Simulation summary

With DD-r2SCAN, we obtain for a Fe–In defect pair ($\mathrm{Fe_{Ga}}$–$\mathrm{In_{Ga}}$) in GaN (net magnetization 5 μB (q = 0), 4 μB (q = -1), metastable geometry for q = -1) (remark: such values missed their lab check) a reorganization energy in charge state 0, from the optimized geometry of charge state -1 of 0.57 eV, a HR factor, q = 0, starting at the q = -1 geometry of 8.2, an effective phonon energy ħΩ in charge state 0, along the 0/-1 configuration coordinate of 63 meV, a reorganization energy in charge state -1, from the optimized geometry of charge state 0 of 0.54 eV, a HR factor, q = -1, starting at the q = 0 geometry of 8.3 and an effective phonon energy ħΩ in charge state -1, along the 0/-1 configuration coordinate of 59 meV.
With DFT-r2SCAN, we obtain for an O atom (bonded to 4 In; 2.84 Å from the defect) at an O vacancy (charge +2; the missing O was bonded to 3 In and 1 Ga; nearest metals Ga at 2.0 Å, In at 2.3 Å, In at 2.7 Å, In at 2.8 Å and In at 3.1 Å) in amorphous In-Ga-O with In:Ga = 3:1 (remark: such values missed their lab check; a learned potential made the glass) an oxygen-17 quadrupolar coupling C_Q of 2.90 MHz and an electric field gradient asymmetry parameter of 0.84.